| Crystal | Case | Method | Remark | Isotropic part of the ²⁹Si hyperfine tensor [MHz] | A_dip(²⁹Si) (A∥ = A_iso + 2A_dip) [MHz] |
|---|---|---|---|---|---|
| Si | Ir in an interstitial position (Irᵢ), charge 0, spin 1/2, about Cs symmetry, nucleus: Si with 4 Si at 2.35 to 2.37 Å, 3.8 Å from the atom with the most spin, mean of 2 alike | PBEsol on HSE06 geometries | the isotropic part lacks core polarization | -14.6 | -1.81 |